Simulation summary

LaAgZnAl2 in I-4m2 by GGA-PBEsol -> mean atomic volume 20.3 Å³/atom
Hg6 S1 Se2 Te3 in C2 by SevenNet-l3i5 (machine-learned potential) (remark: doubtful: it relaxed to a cell whose proportions differ from the given one's by over 8%) -> mean atomic volume 32.3 Å³/atom
Mo-Ni compound MoNi5 in P-62m by BEEF-vdW -> E_form -0.03 eV atom⁻¹
Ti3SnC in Pm-3m by PET-OMat-S (machine-learned potential) -> longitudinal wave velocity of the polycrystalline aggregate 5.869 km s⁻¹, isotropic aggregate V_S 2.755 km s⁻¹, Debye temperature (elastic) 371.8 K
Ge5HfN8 in R-3m by B3PW91 -> computed minimum direct band gap 2.598 eV
Ag4Sn in C2/m by r²SCAN -> average Sn-site bond length (12 nearest neighbors) 2.975 Å
RbZnP (rubidium zinc phosphide) in P-6m2 by PBEsol on HSE06 bands with spin–orbit coupling -> isotropically averaged electron mobility μ_e at room temperature 385.5 cm2/V·s, electron mobility perpendicular to the c axis at room temperature 445.3 cm2/V·s, mobility of electrons parallel to the c axis at room temperature 265.9 cm2/V·s, 300 K hole mobility μ_p, avg. over crystal directions 45.20 cm2/V·s, hole mobility perpendicular to the c axis at room temperature 66.31 cm2/V·s, hole mobility μ_h along [001] at room temperature 2.995 cm2/V·s
dimolybdenum nitride in R-3m by HSE (remark: without LO-TO splitting) -> highest optical phonon frequency at Γ 665 cm⁻¹
MnZnS2 (manganese zinc sulfide) in P-4m2 by DFT-LDA -> maximum spin magnetic moment on a single atom 3.809 Bohr magnetons, directional harmonic mean hole mass ⟨1/m_h*⟩⁻¹ 1.423 m_e, highest zone-center phonon frequency of the computed cell 321.1 cm⁻¹
Ta-Nb-Mo compound TaNbMo2 in Fm-3m by rSCAN (remark: doubtful) -> electronic density of states near the Fermi level (within about 0.2 eV) 0.615 states/eV per atom
Ag-Sc-In compound AgSc2In in Pmmm by r²SCAN -> mean atomic volume 21.2 Å³/atom
Zr-Ti-Pt compound ZrTiPt in Imma by GGA-PBEsol -> E_form -0.80 eV atom⁻¹
Br2 Cu2 Hg1 I2 in P1 by WC -> mean atomic volume 29.5 Å³/atom
C1 Ge1 Ta2 in P6_3/mmc by DFT-LDA -> electronic density of states near the Fermi level (within about 0.2 eV) 0.300 states/eV per atom
SrPb5Te6 (strontium lead telluride) in C2/m, pressure: 1.5 GPa by r²SCAN -> mean atomic volume 34.3 Å³/atom
CdZn3S4 (cadmium zinc sulfide) in Amm2, (001) plane strained biaxially by -1.6% by PET-MAD-S 1.6 (machine-learned potential) -> mean atomic volume 20.7 Å³/atom
Sc-Mo compound ScMo5 in C2/m, (001) plane strained biaxially by -1.5% by SevenNet-0 (machine-learned potential) -> E(ε) − E(0) 2.338 meV per atom, average of the two in-plane principal stresses (tension taken as positive) -1.341 GPa
A15 trivanadium silicide, -3% [110] uniaxial strain, lateral dimensions fixed by r2SCAN+D3(BJ)-ATM -> electronic density of states near the Fermi level (within about 0.2 eV) 1.302 states/eV per atom, E(ε) − E(0) 8.976 meV per atom, tension-positive uniaxial stress -8.579 GPa
Be1 Hg1 S2 Se2 Zn2 in P2, [001], [010] shear strain component = +1.5% by GW (G₀W₀@HSE06) -> computed electronic band gap 2.44 eV
Zn2HfO4 (zinc hafnium oxide) in C2/m, (010) plane strained biaxially by -0.5% by MACE-MPA-0+D3(BJ) (machine-learned potential) -> mean atomic volume 12.7 Å³/atom
Cd4 Mg2 S5 Se1 in Pmm2 by MACE-MPA-0 (machine-learned potential) -> E_form -0.78 eV atom⁻¹
In2GaAlSb4 in Amm2 by TASK -> directional harmonic mean hole mass ⟨1/m_h*⟩⁻¹ 0.095 m_e
SrPbF6 in Fm-3m by WC -> E_form -2.70 eV atom⁻¹
Br1 C2 N1 O1 in P-1 by HSE06+D3 -> computed minimum direct band gap 4.589 eV
C1 Ga1 La1 O1 in R-3m by r²SCAN -> E_form -1.35 eV atom⁻¹
Mg-Au-Cu compound MgAuCu2 in I-4m2 by r²SCAN -> phonon-limited basal-plane resistivity at room temperature 4.215 μΩ-cm, phonon-limited electrical resistivity ρ_c at room temperature 3.860 μΩ-cm, electron-phonon mass enhancement parameter λ 0.234, electron MFP at room temperature 20.87 nm
Zn-Y-Pd compound ZnYPd2 in P4/mmm by HSE (remark: without LO-TO splitting) -> highest optical phonon frequency at Γ 215 cm⁻¹
Al1 Bi1 Li1 O6 Sc1 in R3, +3% uniaxial deformation along [1-100] by GGA-PBEsol -> E(ε) − E(0) 5.222 meV per atom, tension-positive uniaxial stress 5.000 GPa
Hf-Ni compound HfNi5 in Cmmm by PET-OMAD-S (machine-learned potential) -> mean atomic volume 11.8 Å³/atom
MgCdZnSe3 (magnesium cadmium zinc selenide) in P6_3mc by PET-OMAD-S (machine-learned potential) -> stiffness matrix element C44 13.75 GPa, Hill-averaged Poisson ratio 0.352, longitudinal wave velocity of the polycrystalline aggregate 3.926 km s⁻¹, isotropic aggregate V_S 1.874 km s⁻¹, Debye temperature (elastic) 213.1 K
PbGaAlS4 (lead gallium aluminum sulfide) in P4/nbm by HSE -> calculated density 4.351 g/cc, mean nearest-neighbour distance 2.386 Å, unit-cell parameter a 7.437 Å, c-axis length 5.964 Å, average Pb-site bond length (8 nearest neighbors) 3.138 Å
LaPdAs (lanthanum palladium arsenide) in Cmcm by HSE (remark: doubtful: it includes the strain energy of another functional's geometry) -> E_form -1.51 eV atom⁻¹